lithium aluminum silicide LiAl3Si6 (Pmma) by r2SCAN → compression modulus 85 GPa
molybdenum silicide Mo3Si4 (I4/mmm) by PBEsol → compression modulus 229 GPa
V-Mn compound VMn3 (Immm) by r2SCAN → compression modulus 89 GPa
bismuth scandium oxide BiScO4 (Cmmm) by r2SCAN → compression modulus 166 GPa
FePtSb5As (C2/m) by r2SCAN → compression modulus 98 GPa
β′-Mg9Si5 by r2SCAN → compression modulus 62 GPa
Ti2GaC (R-3m) by PBEsol → compression modulus 148 GPa
magnesium hafnium sulfide MgHf3S6 (I4_1/amd) by r2SCAN+rVV10 → compression modulus 73 GPa
rubidium indium arsenide Rb3InAs2 (Ibam) by r2SCAN+rVV10 → compression modulus 17 GPa
SbTe (P-3m1) by r2SCAN+rVV10 → compression modulus 33 GPa
MgZnAl2Sb2Te2 (P2_1) by r2SCAN → compression modulus 48 GPa
potassium bismuth titanium oxide KBiTi2O6 (I4mm) by r2SCAN → compression modulus 66 GPa
BiIrSe (P213) by r2SCAN → compression modulus 128 GPa
Sr-Zn-Al compound SrZn3Al2 (P6/mmm) by r2SCAN → compression modulus 62 GPa
HgAlSi5As3 (P1) by r2SCAN+rVV10 → compression modulus 81 GPa
samarium actinium beryllium oxide SmAcBe2O5 (Cc) by r2SCAN → compression modulus 140 GPa
Li2Zn2InGa5As8 (Pmm2) by r2SCAN+rVV10 → compression modulus 69 GPa
MgAlSbTe (R3m) by r2SCAN+rVV10 → compression modulus 47 GPa
Ru2GaGe (Fm-3m) by r2SCAN+rVV10 → compression modulus 239 GPa
bismuth tin telluride BiSnTe3 (R-3) by r2SCAN+rVV10 → compression modulus 24 GPa
tungsten platinum phosphide WPtP (Pnma) by PBEsol → compression modulus 218 GPa
barium nickel oxide Ba4NiO5 (P4/nmm) by r2SCAN+U → compression modulus 86 GPa
Sr2AgHg2V3O12 (I41/acd) by r2SCAN → compression modulus 91 GPa
LaLu(BO3)2 (P-1) by r2SCAN → compression modulus 100 GPa
zirconium vanadium beryllium boride Zr3VBeB7 (P3m1) by r2SCAN → compression modulus 238 GPa
palladium hafnium sulfide Pd2HfS6 (P3m1) by r2SCAN+rVV10 → compression modulus 43 GPa
ScV2MoC3H (R3m) by r2SCAN → compression modulus 233 GPa
tin tantalum oxide Sn3Ta2O6 (P6_3/mcm) by r2SCAN+rVV10 → compression modulus 91 GPa
tantalum silicide TaSi (Cmcm) by r2SCAN → compression modulus 213 GPa
Sr2AlSiO6 (Fm-3m) by r2SCAN → compression modulus 196 GPa
scandium osmium carbide Sc15Os5C19 (P2/m) by r2SCAN+rVV10 → compression modulus 197 GPa
Be8GeSi2As2Se7 (P-4m2) by r2SCAN → compression modulus 80 GPa